Computed values

We ran HSE06@PBE on Lu2NbO8Ta (space group C2) and found that its theoretical band gap is 5.65 eV. When Ag5CuSn2 (space group Pm) is calculated with PET-OMat-S (machine-learned potential), the volume is 18.7 Å³/atom. We ran DFT-r2SCAN on orthorhombic ruthenium diboride (remark: without LO-TO splitting) and found that its highest zone-center phonon is 833 cm-1. We ran DFT-PBE on Ga4Ta3Zr3 (space group Amm2) (-0.8% biaxial strain in the (001) plane) and found that its density of states within about 0.2 eV of the Fermi level is 0.716 states/eV per atom, its energy relative to the unstrained cell is 2.161 meV/atom and its mean in-plane stress, positive in tension is -2.305 GPa. When cubic potassium tantalate (+1% biaxial strain in the (001) plane) is calculated with DFT-PBE, the lowest optical phonon at the zone centre (negative if imaginary) is -152.6 cm⁻¹. We ran PW91 on CNTi2 (space group Pmm2) (+1.2% biaxial strain in the (100) plane) and found that its theoretical band gap is 0.00 eV. We ran EAM (force field) on CoFe6Pt (space group P4/mmm) (+1.6% biaxial strain in the (100) plane, other dimensions held) and found that its energy relative to the unstrained cell is 8.437 meV/atom and its mean in-plane stress, positive in tension is 7.020 GPa. When As2BeK4 (space group R-3m) is calculated with DFT (LDA), the electron effective mass is 0.25 m_e. We ran DFT (LDA) on Mg3O4Sn (space group Cmmm) (on the lattice of Mg3ZnO4) and found that its theoretical smallest direct gap is 1.072 eV. We ran PET-MAD-S 1.6 (machine-learned potential) on Rb4S4Sn (space group P-43m) and found that its formation energy is -1.17 eV/atom. When Heusler MnNi2Sn is calculated with DFT-PBE, the elastic constant C12 is 134.5 GPa, the elastic constant C44 is 80.03 GPa, the largest spin moment on one atom is 3.547 μB and the Poisson's ratio (Hill average) is 0.382. When sodium orthosilicate (Na4SiO4) (space group P-1) (-3% uniaxial strain along [010], other dimensions held) is calculated with DFT-PBE, the energy relative to the unstrained cell is 4.259 meV/atom and the uniaxial stress, positive in tension is -3.448 GPa. We ran PBE+D3(BJ) on 2H-WSSe (space group P63mc) (+3.6% shear strain between [0001] and [11-20]) and found that its lowest optical phonon at the zone centre (negative if imaginary) is 24.62 cm⁻¹, its mean electronic relative permittivity is 12.47 and its long-wavelength refractive index (mean over directions) is 3.531. We ran WC on a freestanding sheet of B2NP (-3% biaxial strain in its plane) (remark: without LO-TO splitting) and found that its highest zone-center phonon is 1388 cm-1. We ran DFT-PBEsol on GaIn3O6 (space group R3) (-1.2% biaxial strain in the (11-20) plane) and found that its energy relative to the unstrained cell is 2.805 meV/atom and its mean in-plane stress, positive in tension is -3.219 GPa. When B20 CoSi (space group P213) (-3% biaxial strain in the (001) plane) is calculated with GFN1-xTB (tight binding), the volume is 11.1 Å³/atom.